Within rVV10, C28H24N2O4S4 (P-1, No. 2) (under 0.5 GPa) (remark: doubtful: the cell isn't fully relaxed; without LO-TO splitting) is found to have a maximum zone-center phonon frequency (no LO-TO splitting) of 3155 cm-1. Within MACE-MPA-0 (machine-learned potential), LiNbSe3 (R-3) (remark: without LO-TO splitting) is found to have a maximum zone-center phonon frequency (no LO-TO splitting) of 251 cm-1. Within r2SCAN meta-GGA, LaCuGe (P-6m2, No. 187) (+1.5% biaxial (0001) strain at constant perpendicular cell length) (remark: without LO-TO splitting) is found to have a maximum zone-center phonon frequency (no LO-TO splitting) of 196 cm-1. L12 UAl3 (+1.5% strain applied along the [001] axis) was studied in DFT (PBEsol) (remark: not the ground state; without LO-TO splitting), where its maximum zone-center phonon frequency (no LO-TO splitting) equals 287 cm-1. Within MACE-MPA-0 (machine-learned potential), La6Sb3PSe2 (C2/m, No. 12) (remark: without LO-TO splitting) is found to have a maximum zone-center phonon frequency (no LO-TO splitting) of 206 cm-1. Within PET-OMat-S (machine-learned potential), CrRePt6 (P4/mmm, No. 123) (remark: without LO-TO splitting) is found to have a maximum zone-center phonon frequency (no LO-TO splitting) of 203 cm-1. Zr2BAs (Cmcm, No. 63) was studied in PET-OMat-S (machine-learned potential) (remark: without LO-TO splitting), where its maximum zone-center phonon frequency (no LO-TO splitting) equals 424 cm-1. PbGe2SeTe2 (I4/mmm, No. 139) was studied in DFT (PBEsol) (remark: without LO-TO splitting), where its maximum zone-center phonon frequency (no LO-TO splitting) equals 120 cm-1. Within MACE-MPA-0 (machine-learned potential), ScPtSi (I41md) (remark: without LO-TO splitting) is found to have a maximum zone-center phonon frequency (no LO-TO splitting) of 382 cm-1. Within SevenNet-0 (machine-learned potential), Ti2Co2Al (Immm, No. 71) (remark: without LO-TO splitting) is found to have a maximum zone-center phonon frequency (no LO-TO splitting) of 337 cm-1. Within DFT (PBEsol), MoMnNi2 (I4/mmm, No. 139) (remark: without LO-TO splitting) is found to have a maximum zone-center phonon frequency (no LO-TO splitting) of 260 cm-1. Within PET-OMat-S (machine-learned potential), Au2CuPbS4 (I-42m, No. 121) (remark: without LO-TO splitting) is found to have a maximum zone-center phonon frequency (no LO-TO splitting) of 276 cm-1. Within DFT (PBEsol), V5CrRu4 (P4/mmm, No. 123) (remark: without LO-TO splitting) is found to have a maximum zone-center phonon frequency (no LO-TO splitting) of 328 cm-1. Rh5CuGa4 (P4/mmm, No. 123) was studied in PET-OMat-S (machine-learned potential) (remark: without LO-TO splitting), where its maximum zone-center phonon frequency (no LO-TO splitting) equals 233 cm-1. Within r2SCAN meta-GGA, BaAg2 (P6/mmm, No. 191) (remark: without LO-TO splitting) is found to have a maximum zone-center phonon frequency (no LO-TO splitting) of 127 cm-1. Ti4Te3SeH4I4 (R3m, No. 160) was studied in rVV10 (remark: without LO-TO splitting), where its maximum zone-center phonon frequency (no LO-TO splitting) equals 889 cm-1. Within r2SCAN meta-GGA, PuSi (F-43m, No. 216) (remark: not the ground state; without LO-TO splitting) is found to have a maximum zone-center phonon frequency (no LO-TO splitting) of 232 cm-1. Ag5Au3 (Amm2, No. 38) was studied in EAM (force field) (remark: without LO-TO splitting), where its maximum zone-center phonon frequency (no LO-TO splitting) equals 166 cm-1. Na2SiSTe2 (I4mm, No. 107) was studied in PET-OMat-S (machine-learned potential) (remark: without LO-TO splitting), where its maximum zone-center phonon frequency (no LO-TO splitting) equals 553 cm-1. Within rigid-ion Morse (force field), SrZrTi2O7 (C2, No. 5) (remark: without LO-TO splitting) is found to have a maximum zone-center phonon frequency (no LO-TO splitting) of 882 cm-1. Within DFT-LDA, MoCo4Pt (F-43m) (remark: without LO-TO splitting) is found to have a maximum zone-center phonon frequency (no LO-TO splitting) of 434 cm-1. SrMg2Hg2 (I4/mmm, No. 139) was studied in PET-OMat-S (machine-learned potential) (remark: without LO-TO splitting), where its maximum zone-center phonon frequency (no LO-TO splitting) equals 223 cm-1. Within HSE06 hybrid DFT, Nb2Co2Al (Immm) (remark: without LO-TO splitting) is found to have a maximum zone-center phonon frequency (no LO-TO splitting) of 418 cm-1. Ag3Al5 (Cm) was studied in DFT (PBEsol) (remark: without LO-TO splitting), where its maximum zone-center phonon frequency (no LO-TO splitting) equals 341 cm-1. Within DFT-LDA, Mn4PdPtNi4 (P4/m) (remark: without LO-TO splitting) is found to have a maximum zone-center phonon frequency (no LO-TO splitting) of 289 cm-1. Pt7Al (Fm-3m) was studied in SG4 (remark: without LO-TO splitting), where its maximum zone-center phonon frequency (no LO-TO splitting) equals 216 cm-1. Within PET-OMat-S (machine-learned potential), ordered Mg0.5Zn0.5TaPt2 (R-3m, No. 166) (remark: without LO-TO splitting) is found to have a maximum zone-center phonon frequency (no LO-TO splitting) of 312 cm-1. Sr2Rh2Ru (Immm, No. 71) was studied in PET-OMat-S (machine-learned potential) (remark: without LO-TO splitting), where its maximum zone-center phonon frequency (no LO-TO splitting) equals 190 cm-1. Within r2SCAN meta-GGA, M-carbon (C) (remark: without LO-TO splitting) is found to have a maximum zone-center phonon frequency (no LO-TO splitting) of 1409 cm-1. In experiments on C (diamond, Fd-3m), the highest zone-centre phonon is 1332 cm⁻¹ (single crystal, Raman). Within MACE-MPA-0 (machine-learned potential), Li2PbSnO4 (P-6m2) (remark: without LO-TO splitting) is found to have a maximum zone-center phonon frequency (no LO-TO splitting) of 574 cm-1. Within EAM (force field), Ta6PdAu (P4/mmm) (remark: without LO-TO splitting) is found to have a maximum zone-center phonon frequency (no LO-TO splitting) of 152 cm-1. Ga4AlInN6 (Cmmm, No. 65) was studied in PET-OMat-S (machine-learned potential) (remark: without LO-TO splitting), where its maximum zone-center phonon frequency (no LO-TO splitting) equals 658 cm-1.